Q: What does LDA give for ordered Sn0.6Ge0.1Si0.3 (P1, triclinic)?
A: The density of states within about 0.4 eV of the Fermi level is 0.164 states/eV per atom.

Task: estimate the r²SCAN+rVV10 result for a neutral titanium antisite on the ruthenium site (next to 2 Al and 6 Ti) in Al2RhRu3Ti2 (Pmm2, orthorhombic) (32-atom cell, from the pure elements).
Answer: formation energy 1.80 eV

Q: What does HSE06 give for antimony substituting for selenium (site 3 of 3) in barium triselenide (Pc, monoclinic) (1 in 24) (remark: doubtful: it includes the strain energy of another functional's geometry)?
A: The substitution energy is 1.30 eV.

Task: estimate the HSE06 result for a thin (11-20)-oriented layer of nickel trifluoride (about 10 Å thick, with Br for the outermost F).
Answer: largest spin moment on one atom 1.718 μB

Task: estimate the PET-OMat-S (machine-learned potential) result for a neutral rubidium vacancy in Bi2Mg2KRb (P4mm, tetragonal) (24-atom cell, from the pure elements).
Answer: formation energy 1.33 eV

Q: What does r2SCAN give for chlorine substituting for sulfur in CdCu2SiSSe3 (Cm, monoclinic) (1 in 4)?
A: The lattice constant a is 8.062 Å, the lattice constant b is 8.218 Å, the lattice constant c is 6.677 Å, the mean distance from the doped site to its 3 nearest neighbours is 2.846 Å and the change in volume per atom is 3.210 %.

Task: estimate the MACE-MPA-0 (machine-learned potential) result for aluminum substituting for silicon (site 1 of 3) in Co3Zr2Si5 (C2/c, monoclinic) (1 in 20).
Answer: substitution energy 0.49 eV

Task: estimate the HSE06 result for a (1 0 0)-oriented CoYSb2 surface (P4/nmm, tetragonal) (8.5 Å film) (remark: doubtful: it includes the strain energy of another functional's geometry).
Answer: surface energy 0.94 J/m²

Q: What does r2SCAN give for iridium substituting for ruthenium (next to 6 Sc and 2 Sn) in SnRu3Sc2 (P-3m1, trigonal) (1 in 18)?
A: The density of states within about 0.4 eV of the Fermi level is 0.664 states/eV per atom.

Task: estimate the r2SCAN result for a thin (001)-oriented layer of RuNb2 (about 10 Å thick, with V for the outermost Nb).
Answer: density of states within about 0.2 eV of the Fermi level 0.802 states/eV per atom, spin polarisation near the Fermi level 58.03 % and largest spin moment on one atom 2.301 μB

Q: What does r²SCAN+D3(BJ)-ATM give for a (1 1 0)-oriented sodium peroxide surface (Cmce, orthorhombic) (4.3 Å film)?
A: The ionization potential is 3.33 eV.

Q: What does PBEsol give for manganese substituting for molybdenum in tetragonal barium molybdate (1 in 4)?
A: The substitution energy is 3.16 eV.